PET-OMat-S+D3(BJ) (machine-learned potential) run on AlBN₂ (P3m1, trigonal), at a pressure of 6 GPa finished: volume = 8.0 Å³/atom
HSEsol run on TiPt₂Ga (P6₃/mmc, hexagonal) finished: lowest optical phonon at the zone centre (negative if imaginary) = 45.75 cm⁻¹
SevenNet-l3i5 (machine-learned potential) run on Ta₂CoAl₃ (R3̄m, rhombohedral), uniaxial [112̄0] strain of -0.5% (remark: without LO-TO splitting) finished: highest zone-center phonon frequency = 595 cm-1
DFT (PBEsol) run on K₂CdSnS₄ (C2, monoclinic), uniaxial [010] strain of +1.6% finished: calculated band gap = 1.90 eV; vs observed: unstrained K2CdSnS4 (monoclinic): band gap = 2.2 eV
rSCAN run on Ag2In2TeSe3 (C2) finished: mean electron effective mass = 0.06 m_e
DFT (r2SCAN) run on KMnTe₂ (I4̄m2, tetragonal) (remark: doubtful: it relaxed to a cell whose proportions differ from the given one's by over 8%) finished: calculated band gap = 0.00 eV
hybrid DFT (HSE06) run on MgBi₄O₈ (P1̄, triclinic), ε_biax = +2% in the (001) plane finished: calculated smallest direct gap = 2.077 eV, energy relative to the unstrained cell = 6.009 meV/atom, mean in-plane stress, positive in tension = 3.071 GPa
HISS run on MgAg₂SnTe₄ (I4̄, tetragonal) finished: calculated band gap = 1.37 eV
DFT (PBEsol) run on ordered CdS₀.₂₅Se₀.₇₅ (Pmmm, orthorhombic) finished: volume = 21.6 Å³/atom
DFT (PBEsol) run on MgGaTlSe₂Te₂ (C2, monoclinic) finished: calculated smallest direct gap = 0.379 eV
MS2 run on B₄N₃P (Cm, monoclinic) (remark: doubtful: it includes the strain energy of another functional's geometry) finished: formation energy = -0.65 eV/atom
PET-OMat-S (machine-learned potential) run on LiCuS (P63/mmc) finished: volume = 14.8 Å³/atom
OFR2 run on Mg₃Au₄Sn (Im3̄m, cubic) (remark: doubtful: it includes the strain energy of another functional's geometry) finished: formation energy = -0.41 eV/atom
WC run on MgZn3S4 (P-43m) (remark: doubtful: it includes the strain energy of another functional's geometry) finished: formation energy = -0.97 eV/atom
DFT (r2SCAN) run on Zr8AsP3 (I4mm) finished: density = 6.570 g/cm³, mean distance to the nearest neighbour = 2.744 Å, lattice constant a = 5.467 Å, lattice constant c = 15.18 Å, mean distance from As to its 9 nearest neighbours = 2.834 Å, mean distance from P to its 9 nearest neighbours = 2.811 Å
AM05 run on MgIrAgIn (F4̄3m, cubic) finished: volume = 16.8 Å³/atom